Relaxed structures from a DFT study of interstitial Cl near the interface of SiO2 on Si3N4

They can include metastable forms and reference structures, such as a clean host or a free molecule. Learned potentials proposed many of the starting structures, and made any amorphous part.

A periodic cell (ClH22N162O150Si194, charge +1), relaxed in HSE06:
529
Lattice="11.3 11.3 0 -11.3 11.3 0 0.0291 0.0511 25.4063" pbc="T T T"
N -0.58 19.038 0.054
Si -4.424 8.631 0.242
Si 6.872 8.621 0.232
O -5.003 10.148 0.151
O 6.346 10.152 0.15
Si 3.217 9.729 0.305
Si -8.057 9.775 0.302
O 10.523 10.535 0.343
O -0.793 10.586 0.328
N 1.815 17.772 0.327
O -2.296 5.902 0.367
N 1.799 6.469 0.363
N -0.578 7.866 0.436
O -2.436 17.192 0.41
Si -1.669 2.248 0.688
Si -1.666 13.535 0.704
O 4.989 5.935 0.831
N -7.118 8.381 0.796
N 4.205 8.378 0.817
O 4.996 17.234 0.804
N 1.683 9.262 0.881
O -0.212 14.235 0.938
N 1.676 20.585 0.882
O -0.219 2.933 0.954
Si 1.147 2.006 1.063
N 3.787 11.141 1.085
N -7.516 11.162 1.122
Si 1.158 13.31 1.061
Si -5.216 16.085 1.132
Si 6.128 16.105 1.093
N -2.991 3.091 1.3
Si -5.781 10.912 1.306
Si 5.517 10.912 1.281
N -2.986 14.392 1.314
Si 3.487 15.12 1.331
Si 3.46 3.814 1.352
Si -1.291 6.617 1.412
Si -1.373 17.809 1.441
N -5.028 12.338 1.644
N 6.266 12.345 1.615
O -8.757 13.821 1.692
O 2.559 13.837 1.68
N 5.093 14.821 1.744
N -4.677 7.96 1.82
N 6.647 7.969 1.822
N 9.249 12.144 1.8
N -2.035 12.16 1.839
N -6.235 14.805 1.774
Si -0.675 11.119 1.888
Si 10.609 11.122 1.906
N -0.101 5.506 2.01
Si 1.519 6.13 1.981
N -0.106 16.799 1.971
Si 1.528 17.432 1.951
Si -3.518 12.893 2.095
Si 7.774 12.896 2.076
N 0.673 0.86 2.216
N 0.68 12.176 2.218
N 2.7 16.257 2.322
N 2.697 4.95 2.351
N -4.184 5.282 2.434
Si -6.269 8.411 2.369
Si 5.044 8.424 2.374
N -4.207 16.572 2.459
Si 1.313 9.19 2.578
Si 1.323 20.49 2.591
Si 5.522 13.455 2.73
Si -3.262 3.892 2.811
N -6.092 10.045 2.811
N 5.219 10.06 2.798
Si -5.781 13.447 2.754
Si -3.271 15.186 2.821
N -0.317 21.024 2.813
N -2.15 7.115 2.896
N -0.309 9.766 2.857
Si -7.533 11.016 2.912
Si 3.765 11.018 2.885
N -2.152 18.405 2.883
Si -3.903 6.926 2.953
H -1.019 9.049 2.952
Si -3.926 18.217 2.961
H -1.033 20.345 3.032
N 1.48 7.541 3.086
N 1.469 18.833 3.053
N -4.22 13.841 3.43
N 7.081 13.841 3.414
Si -0.325 4.617 3.466
H 3.617 6.911 3.463
N -8.912 10.175 3.524
N 2.393 10.181 3.512
Si -0.318 15.906 3.458
H 3.658 18.132 3.451
N 4.311 12.563 3.633
N -1.811 3.842 3.749
N -6.902 7.478 3.678
N 4.419 7.482 3.679
N -6.987 12.553 3.66
N 0.876 14.719 3.729
N -1.809 15.155 3.744
Si 0.704 1.685 3.832
N 0.865 3.415 3.751
Si 0.709 12.983 3.828
Si 2.381 15.53 3.842
Si 2.369 4.233 3.866
H -1.563 1.901 4.123
H -1.571 13.172 4.106
N -0.849 1.252 4.42
N -0.834 12.58 4.449
Si -1.647 6.721 4.533
Si -1.638 18.014 4.541
N -0.142 5.996 4.645
N -4.478 7.384 4.572
N 6.824 7.387 4.578
N -0.131 17.296 4.613
N 2.412 5.663 4.739
Si 1.342 6.916 4.733
N 2.422 16.96 4.715
Si 1.356 18.211 4.716
N -9.344 12.434 4.9
N 1.962 12.437 4.897
N 3.422 3.518 5.005
N 3.43 14.818 4.984
N -2.869 5.56 5.104
Si -9.411 10.713 5.111
Si 1.895 10.711 5.1
Si -7.781 13.157 5.122
Si 3.526 13.154 5.106
N -2.859 16.866 5.099
Si -6.059 7.203 5.153
Si 5.239 7.202 5.161
H -3.881 13.77 5.21
H 7.422 13.756 5.205
Si -2.277 4.029 5.466
Si -2.269 15.331 5.467
N 0.327 10.409 5.672
N 0.317 21.705 5.663
N -2.039 7.781 5.841
Si -1.016 11.603 5.781
Si 10.274 11.607 5.777
N -2.03 19.086 5.83
Si -3.518 6.854 5.916
Si -3.515 18.158 5.918
Si 3.308 4.986 5.968
N 4.872 5.658 6.014
N -3.236 14.025 5.967
N 8.066 14.009 5.962
Si 3.311 16.282 5.953
N 4.869 16.959 6.008
N 1.858 7.694 6.216
N -8.232 10.138 6.242
N 3.072 10.138 6.239
N 1.859 18.99 6.198
N -2.381 10.68 6.271
N 8.915 10.679 6.27
H -0.474 5.026 6.384
H -5.752 10.665 6.423
H 5.551 10.664 6.426
H -0.449 16.315 6.387
N -6.239 8.271 6.543
N 5.062 8.268 6.552
N -1.141 4.319 6.666
N -7.128 12.828 6.692
N 4.177 12.83 6.68
N -1.133 15.625 6.664
Si -7.944 8.517 6.793
Si 3.354 8.52 6.801
Si -2.007 9.084 6.893
Si -2.006 20.386 6.892
Si -7.022 11.126 6.977
Si 4.279 11.127 6.973
N -0.568 0.852 7.305
N -0.568 12.147 7.316
N 2.286 5.168 7.377
N -4.302 6.554 7.387
Si 0.354 10.635 7.38
N 2.28 16.462 7.358
Si -5.505 16.567 7.43
Si 5.792 16.569 7.425
N -4.295 17.852 7.387
Si 0.349 21.938 7.375
Si -3.832 13.788 7.557
Si 7.468 13.786 7.553
N 6.063 14.841 7.645
Si 1.833 6.79 7.748
N -3.61 9.16 7.73
N 7.693 9.155 7.728
Si -3.322 10.894 7.746
Si 7.974 10.893 7.746
N -5.238 14.84 7.65
Si 1.831 18.085 7.734
Si -4.975 8.134 7.845
Si 6.326 8.13 7.85
N -0.543 9.28 7.947
N -4.506 12.169 7.913
N 6.792 12.167 7.913
N -0.543 20.581 7.942
N -9.673 11.506 8.134
N 1.632 11.506 8.138
Si -6.624 13.845 8.093
Si 4.678 13.844 8.086
N 0.585 3.158 8.266
Si -1.049 3.795 8.252
N 3.169 7.689 8.328
N 0.586 14.456 8.263
Si -1.046 15.094 8.251
N 3.166 18.985 8.315
Si 0.53 1.494 8.406
Si 0.533 12.792 8.41
N -2.372 2.711 8.505
N -2.369 14.012 8.505
Si 1.957 4.062 8.634
Si 1.959 15.361 8.625
N -7.089 10.841 8.7
N 4.212 10.842 8.698
N 4.911 5.543 8.846
N 4.902 16.841 8.839
N 0.585 6.948 8.941
N -8.034 14.387 8.882
N 3.267 14.385 8.876
N 0.583 18.246 8.927
N -2.423 11.16 9.182
N 8.875 11.158 9.181
Si -5.639 11.668 9.234
Si 5.66 11.668 9.235
Si 0.239 8.602 9.3
Si 0.24 19.9 9.292
Si 4.303 7.014 9.441
Si -8.712 10.968 9.428
Si 2.59 10.969 9.432
Si 4.3 18.314 9.434
N -5.683 8.146 9.454
N 5.623 8.144 9.46
N -1.078 4.857 9.596
Si -1.889 12.754 9.58
Si 9.406 12.754 9.579
N -1.078 16.16 9.591
H -6.02 16.283 9.604
H 5.272 16.281 9.597
N -6.208 13.155 9.708
N 5.093 13.157 9.704
N 1.689 9.547 9.861
N 1.689 20.845 9.854
N -0.214 1.261 9.961
N -0.21 12.566 9.967
H -1.922 4.826 10.148
N 1.71 4.83 10.164
Si 0.248 5.74 10.206
H -1.911 16.108 10.157
N 1.714 16.135 10.153
Si 0.25 17.04 10.198
N -4.83 10.646 10.288
N 6.468 10.645 10.29
Si -7.739 13.595 10.416
Si 3.563 13.595 10.413
Si -3.246 11.178 10.674
Si 8.052 11.175 10.674
N -8.897 12.293 10.658
N 2.407 12.294 10.662
Si -5.427 9.137 10.835
Si 5.874 9.136 10.842
N -0.394 8.68 10.89
N -0.394 19.976 10.881
N 3.868 6.49 11.031
H -2.498 7.038 11.037
N -2.857 12.875 10.973
N 8.439 12.872 10.973
N 3.867 17.791 11.024
H -2.5 18.335 11.036
Si 2.93 5.021 11.349
Si 2.932 16.321 11.343
Si 0.648 0.855 11.363
Si 0.651 12.159 11.37
Si 1.175 9.211 11.461
Si 1.174 20.508 11.454
N -7.631 14.774 11.709
N 3.667 14.773 11.707
N -0.128 6.253 11.839
Si -1.326 7.537 11.768
N -0.127 17.551 11.832
Si -1.326 18.835 11.763
O -4.244 8.745 11.911
O 7.058 8.744 11.916
N -6.822 9.17 11.901
N 4.48 9.167 11.909
N -2.589 10.759 12.227
N 8.71 10.757 12.227
Si -7.531 7.636 12.306
Si 3.769 7.634 12.315
N -10.352 10.672 12.262
N 0.95 10.677 12.268
N 2.043 8.016 12.394
N 2.042 19.314 12.387
Si -2.214 12.472 12.486
Si 9.083 12.47 12.485
N -0.511 1.591 12.583
N -0.509 12.899 12.592
O 2.238 5.421 12.775
O 2.238 16.717 12.769
Si 1.157 6.619 12.93
O -5.696 16.039 12.936
O 5.597 16.035 12.936
Si 1.158 17.915 12.923
Si -3.856 9.937 12.993
Si 7.446 9.936 12.998
N -5.205 11.063 13.02
N 6.096 11.059 13.026
N -1.691 8.164 13.318
Si -6.68 10.242 13.3
Si 4.622 10.237 13.31
Si -6.772 14.835 13.253
Si 4.521 14.831 13.256
N -1.685 19.464 13.313
H -1.121 8.977 13.523
O -8.03 11.12 13.496
O 3.272 11.115 13.508
H -1.115 20.278 13.513
O -5.892 13.54 13.588
O 5.404 13.537 13.59
N -6.64 7.056 13.74
O -3.258 12.943 13.661
O 8.04 12.941 13.66
N 4.66 7.053 13.751
Si -9.589 10.746 13.78
Si 1.71 10.75 13.788
Si -5.291 5.961 13.908
O -3.845 6.75 13.882
Si -4.787 12.446 13.945
Si 6.511 12.444 13.948
Si -5.286 17.264 13.913
O -3.84 18.054 13.888
Si 0.12 1.883 14.121
Si 0.118 13.193 14.134
O 1.176 3.093 14.193
O 1.167 14.41 14.222
O 0.842 6.889 14.507
Si -2.892 7.939 14.514
O 0.844 18.184 14.501
Si -2.882 19.241 14.515
O 3.594 3.738 14.608
N -3.73 9.441 14.64
N 7.578 9.441 14.647
O -10.357 11.874 14.604
O 0.947 11.885 14.608
O 3.591 15.031 14.615
O 1.512 9.434 14.672
O 1.52 20.729 14.663
N 4.859 9.547 14.895
N -6.448 9.552 14.884
O -1.049 2.143 15.181
Si -6.776 7.925 15.228
Si 4.523 7.92 15.241
O -1.05 13.451 15.198
O -5.105 5.167 15.319
O -5.092 16.467 15.322
Si 2.238 3.3 15.413
Si 1.534 8.029 15.449
Si 2.24 14.601 15.435
Si 1.541 19.323 15.44
O -4.9 11.831 15.457
O 6.401 11.83 15.462
Si -5.012 10.194 15.619
Si 6.294 10.192 15.627
O 3.052 7.639 15.823
O 3.058 18.932 15.814
O -2.2 7.757 15.958
O -2.174 19.057 15.954
O -8.881 13.187 16.24
O -5.661 7.411 16.314
O 5.636 7.401 16.329
O 2.414 13.184 16.258
O 1.523 4.373 16.451
O 1.546 15.676 16.49
Si -4.976 5.979 16.706
Si -4.96 17.275 16.71
Si -1.062 1.981 16.78
O -0.806 5.797 16.831
Si -1.057 13.29 16.797
O -0.788 17.09 16.837
O 0.819 8.245 16.872
O 0.837 19.541 16.868
O 8.747 12.841 17.145
Si -2.012 6.789 17.234
O -5.147 9.971 17.232
O 6.166 9.971 17.243
O -2.551 12.867 17.164
Si -1.989 18.089 17.231
O 0.088 0.965 17.261
O -3.489 6.101 17.338
O 0.081 12.259 17.269
O -3.469 17.411 17.337
Si 0.2 4.663 17.388
Si -9.606 12.205 17.36
Si 1.686 12.197 17.374
Si 0.218 15.969 17.42
O -0.731 3.364 17.503
O -9.32 10.584 17.467
O 1.964 10.576 17.483
O -0.701 14.661 17.536
O -5.813 16.428 17.746
O 5.444 16.45 17.737
Si 1.204 9.258 18.089
Si 1.232 20.562 18.073
O -6.609 14.099 18.39
O 4.668 14.096 18.364
Si 7.957 13.111 18.514
O 7.253 14.567 18.535
Si -5.462 10.773 18.609
Si 5.848 10.772 18.621
Si -3.323 13.089 18.551
O -4.017 14.552 18.619
O -1.648 7.509 18.654
O -0.222 9.701 18.721
O -4.458 12 18.706
O 6.842 12.009 18.712
O -9.032 12.873 18.723
O 2.263 12.859 18.739
Si -5.491 15.216 18.744
Si 5.781 15.221 18.711
O -1.611 18.808 18.652
O -0.199 21.011 18.696
O -6.914 11.467 18.759
O 4.392 11.46 18.772
O 0.573 5.071 18.892
O 0.559 16.404 18.931
Si -7.471 12.945 19.13
Si 3.829 12.939 19.127
O 2.067 8.408 19.193
O 2.097 19.713 19.184
Si -1.328 8.843 19.536
Si -1.29 20.148 19.52
O -2.242 12.784 19.705
O 9.026 12.864 19.689
O 8.586 9.545 19.788
O -2.744 9.574 19.771
O -5.267 9.84 19.927
O 6.065 9.845 19.942
O 3.782 6.541 20.163
O -5.567 15.941 20.18
O 5.728 15.919 20.162
O 3.843 17.878 20.223
Si 0.716 4.961 20.491
Si 2.47 7.463 20.462
Si 0.739 16.298 20.528
Si 2.526 18.804 20.473
O 1.812 3.799 20.734
O -7.395 13.404 20.676
O 3.924 13.419 20.665
O 1.83 15.127 20.744
Si -3.933 9.838 20.849
O 1.279 6.435 20.913
Si 7.399 9.823 20.864
O 1.335 17.771 20.944
O -0.701 8.745 21.043
O -0.616 20.093 21.021
Si 4.79 5.619 21.052
Si 4.842 16.908 21.079
Si -2.327 12.276 21.235
Si 8.986 12.316 21.202
O -0.664 4.54 21.291
O -0.635 15.892 21.369
Si 3.113 3.237 21.506
O -3.631 11.317 21.495
O 7.735 11.298 21.503
O 10.319 11.438 21.473
Si 3.132 14.542 21.505
O -1.057 11.357 21.616
O 2.863 8.428 21.717
O -8.36 8.538 21.677
O 3.966 4.544 21.947
O 5.687 6.601 21.944
O -5.5 6.518 21.983
O -4.037 8.704 22.003
O 7.286 8.683 22.022
O -2.331 13.699 22.018
O 8.962 13.699 22.043
O 3.992 15.84 21.963
Si -0.384 21.358 22.032
Si -0.462 9.947 22.133
O -10.117 10.352 22.325
O 1.116 10.245 22.368
Si -1.266 3.55 22.463
Si -1.274 14.838 22.481
O 2.654 13.74 22.8
O -8.646 13.757 22.821
Si -4.485 7.398 22.87
Si 6.743 7.384 22.857
Si -8.996 9.346 22.912
O -0.024 2.686 23.01
Si 2.184 9.187 22.961
O -0.029 13.985 23.031
O -3.371 17.642 23.247
O -3.21 6.482 23.285
O -1.16 20.947 23.401
O -1.165 9.453 23.498
Si 1.401 2.934 23.687
O -1.983 4.319 23.699
Si 1.412 14.214 23.679
O -2.041 15.562 23.729
O 1.452 4.607 23.777
O 1.277 8.132 23.801
O 1.484 15.893 23.756
O 1.463 19.578 23.783
O 3.679 6.528 24.032
O 3.697 17.835 24.009
Cl -0.691 18.106 23.991
O 3.217 9.811 24.06
O -8.012 9.969 24.056
Si -2.973 5.361 24.442
N -5.182 7.793 24.39
N 6.101 7.783 24.397
Si -3.073 16.585 24.448
Si 2.541 5.491 24.605
Si 2.579 16.776 24.571
H -1.772 13.102 24.741
H 9.544 13.116 24.721
O 1.493 1.869 24.911
O 1.516 13.17 24.911
Si -1.383 20.673 24.947
O -4.383 4.766 25.031
Si -6.579 7.169 25.135
Si -1.334 9.267 25.088
O -4.452 15.984 25.063
O 3.359 4.227 25.212
Si 4.698 7.161 25.155
O 3.389 15.522 25.188
O 8.461 8.861 25.291
Si 1.228 19.327 25.332
Si 1.078 7.984 25.391
O -2.854 8.898 25.361
